According to rSCAN, SrAl2PbO6 (space group P4/mmm) (remark: doubtful: it includes the strain energy of another functional's geometry) has a formation energy per atom of -2.49 eV atom⁻¹.